Computed values

1. O vacancy near the interface of amorphous HfO2 on monolayer MoS2, 6.1 Å into the amorphous HfO2 from interface 2, at a site bonded to 3 Hf: TASK (remark: one site in one model; shallow levels aren't counted; a lower structure may be missing) thermodynamically stable charge state over the entire 1L-MoS2 band gap 2 e